DFT results

r2SCAN+rVV10 predicts that the reaction Sn-O + NH3 → Sn-NH2 + H-O of one molecule with one Sn-O bond in ZnSnO3 in non-crystalline form (site: 2.03 Å Sn–O bond (typical), attacked Sn CN 6 (O), leaving O with 1 Zn and 2 Sn neighbours at 106° and 128° to the bond, transition state) (remark: a learned potential made the glass; other bonds change too; a higher saddle may lie on the way) has a Bader charge of the attacked Sn of 2.48 e, a Bader charge of the leaving O of -1.32 e, a Bader charge of the molecule's N of -1.39 e and a Bader charge of the transferred H of 0.63 e.